First-principles data

[DFT-r2SCAN] h-boron nitride, C–Mg complex (C_{N}–Mg_{B}), expt. lattice, Q = 0: mean QTAIM charge q(N) of 2 atoms 1.9 Å from the centre of the defect = -2.10 e, Q_B (Bader, single atom at r = 2.1 Å from the defect centre) = 2.12 e, Q_B (Bader, single atom at r = 2.2 Å from the defect centre) = 2.13 e, mean QTAIM charge q(B) of 2 atoms 2.7 Å from the centre of the defect = 2.22 e, mean QTAIM charge q(N) of 2 atoms 2.8 Å from the centre of the defect = -2.22 e, mean QTAIM charge q(B) of 2 atoms 3.0 Å from the centre of the defect = 2.21 e
[r2SCAN on r2SCAN+rVV10 geometries] clean monoclinic ZrO2(-111) surface, N atom (in C12H29N3Ta; bonded to 2 C and Ta; one of 2 alike) of reacted Ta(NtBu)(NEt2)3 (split into C12H29N3Ta (on O and Zr) and C4H10N (on Zr)), adsorbed at an areal density of 0.56/nm² (remark: other products may be lower): ground-state q_Bader(N) = -1.28 e, Q_Bader of N (final state, incl. core-hole charge) = -1.18 e, Bader electron gain ΔN of the adsorbate in response to core ionization (overestimates the transferred charge) = 0.18, range of initial-state N 1s core-level shifts among like atoms (max − min) = 0.08 eV
[r2SCAN on r2SCAN+rVV10 geometries] (2×1)-reconstructed Si(100) surface with each dimer atom capped by one F, N atom (in C8H24N4Zr; bonded to 2 C and Zr; one of 2 alike) of reacted Zr(NMe2)4 (split into C4H12F2N2Zr (with F2 from the slab, with no bond to the surface) and 2 × C2H6N (on Si)), adsorbed at an areal density of 0.85/nm² (remark: other products may be lower): ground-state q_Bader(N) = -1.27 e, Q_Bader of N (final state, incl. core-hole charge) = -1.21 e, Bader electron gain ΔN of the adsorbate in response to core ionization (overestimates the transferred charge) = 0.21, range of initial-state N 1s core-level shifts among like atoms (max − min) = 0.21 eV
[r2SCAN on r2SCAN+rVV10 geometries] hydroxylated m-HfO2(001) at a bridging OH coverage of 7.6 nm⁻², N atom (bonded to 2 H and C, and to Hf of the surface; donating an H bond to O) of intact adsorbed aniline, adsorbed at an areal density of 0.95/nm²: ground-state q_Bader(N) = -1.35 e, Q_Bader of N (final state, incl. core-hole charge) = -1.32 e, Bader electron gain ΔN of the adsorbate in response to core ionization (overestimates the transferred charge) = 0.16
[r2SCAN on r2SCAN+rVV10 geometries] bare anatase TiO2(101), N atom (bonded to 3 F, and to Ti of the surface) of intact adsorbed NF3, coverage 0.86 per nm² (remark: at best metastable, as a reacted form is lower; less sure, as electrons probably drifted into a level that the hole pulls down): Q_Bader of N (final state, incl. core-hole charge) = 0.54 e, Bader electron gain ΔN of the adsorbate in response to core ionization (overestimates the transferred charge) = 0.27
[DFT-r2SCAN] TiN(001)/amorphous Ta2O5/TiN(001) with an excess of 5.2 O atoms nm⁻², N atom (bonded to 4 Ti at 1.95 to 2.04 Å; 2.8 Å from the defect's centre; in the electrode's outer plane) at interstitial O (1.8 Å into the amorphous Ta2O5 from the electrode's outer plane) in a stack (remark: one small model of the interface; includes a wider rearrangement of the stack; atoms move off their sites): q_Bader(N) in the ground state = -1.51 e
[r2SCAN on r2SCAN+rVV10 geometries] H-capped Ge(111) with H bonded 1:1 to the top-layer Ge atoms, N atom (in C6H18HfN3; bonded to 2 C and Hf; one of 3 alike) of the adsorbed product of the step Ge-H* + Hf(NMe2)4 → Ge-Hf(NMe2)3* + HNMe2, adsorbed at an areal density of 0.80/nm² (remark: the product may have lower forms): ground-state q_Bader(N) = -1.30 e, Q_Bader of N (final state, incl. core-hole charge) = -1.20 e, Bader electron gain ΔN of the adsorbate in response to core ionization (overestimates the transferred charge) = 0.21
[r2SCAN on r2SCAN+rVV10 geometries] bare Co(0001), N atom (bonded to 2 N, and to Co of the surface) of intact adsorbed benzotriazole, coverage 1.19 per nm²: ground-state q_Bader(N) = -0.19 e, Q_Bader of N (final state, incl. core-hole charge) = -0.46 e, N atomic spin moment (ground state) = -0.11 μB, on-site spin magnetic moment μ_s of N (XPS final state, with core hole) = 0.04 μB, Bader electron gain ΔN of the adsorbate in response to core ionization (overestimates the transferred charge) = 0.96
[r2SCAN on r2SCAN+rVV10 geometries] (10-10) surface of GaN with one NH2 group bound to each outermost gallium atom and one hydrogen atom to each outermost nitrogen atom, surface N atom (bonded to 3 H and Ga; donating an H bond to F, donating an H bond to N; 0.1 Å above the adsorbate-free surface's top heavy atom) beside reacted HF (split into F (with no bond to the surface) and H (on N)), adsorbed at an areal density of 1.01/nm² (remark: other products may be lower): ground-state q_Bader(N) = -1.39 e, Q_Bader of N (final state, incl. core-hole charge) = -1.36 e
[r2SCAN on r2SCAN+rVV10 geometries] SiO2(101) (α-cristobalite, single SiOH: 4.9 nm⁻²), N atom (in C8H21HfN2S; bonded to 2 C and Hf; one of 2 alike) of the adsorbed product of the step O-Hf(NEt2)3* + H2S → O-Hf(NEt2)2(SH)* + HNEt2 (earlier: Hf(NEt2)4 binds at O-H and loses NEt2 as HNEt2), adsorbed at an areal density of 0.61/nm² (remark: the product may have lower forms): ground-state q_Bader(N) = -1.26 e, Q_Bader of N (final state, incl. core-hole charge) = -1.20 e, Bader electron gain ΔN of the adsorbate in response to core ionization (overestimates the transferred charge) = 0.11, range of initial-state N 1s core-level shifts among like atoms (max − min) = 0.07 eV